| Crystal | Method | Energy relative to the starting structure [eV] |
|---|---|---|
| Si: silicon with 3 B added and 1 Si removed, in charge state −1, structure 6246b9 | DFT (r2SCAN) | 0.12 |